PET-OMat-S (machine-learned potential) gives Fe1 P4 Ru3 (space group C2) an atomic volume of 13.5 A^3/atom.
r2SCAN+D3(BJ) gives Ag1 Au1 Sn1 Te4 Ti1 (space group C2) an atomic volume of 32.4 A^3/atom.
PET-OMat-S (machine-learned potential) predicts that Nb1 Sb1 Ti1 Zr1 (space group I4/mmm) has an atomic volume of 19.8 A^3/atom.
SevenNet-l3i5 (machine-learned potential) predicts that Zn3CdSSeTe2 (space group Amm2) has an atomic volume of 27.2 A^3/atom.
r²SCAN predicts that Pt4Pd5Ge4 (space group I4/m) has an atomic volume of 15.3 A^3/atom.
GGA-PBEsol predicts that Ag1 Au1 In2 Mg2 Te6 (space group P1) has an atomic volume of 33.0 A^3/atom.
r²SCAN predicts that Ag2 Al1 Y3 (space group P4/mmm) has an atomic volume of 23.7 A^3/atom.
r²SCAN predicts that TaMnFe2Co4As4 (space group Pm) has an atomic volume of 13.1 A^3/atom.